DFT results

SSeTi₂ (space group P-6m2, no. 187) (superlattice, 3/3 stacking) was studied in GFN1-xTB (tight binding), where its density of states within about 0.4 eV of the Fermi level equals 3.146 states/eV per atom. CaMgP₄Pb₂ (space group I-4, no. 82) (superlattice, 3/3 stacking) was studied in DFT-r2SCAN, where its hole mass (harmonic mean over directions) equals 0.442 m_e.